DFT results

When an In atom (bonded to 5 O; 2.65 Å from the defect) at interstitial H (charge -1; as a hydroxyl; nearest metals Ga at 2.4 Å, In at 2.7 Å, Ga at 2.7 Å, In at 2.9 Å and Ga at 3.2 Å) in a-InGaZnO4 model prepared by cooling at 3 K/ps is calculated with DFT (r2SCAN) (remark: not checked against measurements; a learned potential made the glass; it may ionize in a larger cell; metals trap two of the electrons, and in HSE06 such forms are almost never as stable as charge +1; without the cell's charged background, about 0.2 eV higher per unit of positive charge; with the core hole its sign may differ), the initial-state In 1s binding-energy shift (relative to its element's mean in the defect-free film) is 0.05 eV and the initial-state In 1s binding-energy shift (relative to the same atom without the defect) is 0.01 eV.